DFT results

| Formula | Case | Functional | Remark | log10 of the barrier-crossing rate in s⁻¹ per vacant site from the gas phase at 100 °C and 1 Torr | log10 of the barrier-crossing rate in s⁻¹ per vacant site from the gas phase at 200 °C and 1 Torr | log10 of the barrier-crossing rate in s⁻¹ per vacant site from the gas phase at 300 °C and 1 Torr | log10 of the barrier-crossing rate in s⁻¹ per vacant site from the gas phase at 400 °C and 1 Torr |
|---|---|---|---|---|---|---|---|
| α-cristobalite SiO2(101) with 4.9 single silanols per nm² | reaction O-Si(OEt)3* + NH2 → O-Si(OEt)2(OCHMe)* + NH3 (hydrogen abstraction by a radical; following O-H* + Si(OEt)4 → O-Si(OEt)3* + EtOH; the grafted Si is bonded to one O of the surface), 1.63 nm² cell | transition-state theory on rev-vdW-DF2//r²SCAN+rVV10 | not checked against measurements; depends by tenths of an eV on whether the radical is hydrogen-bonded; depends on whether the radical takes a hydrogen bond | 5.0 | 4.6 | 4.4 | 4.2 |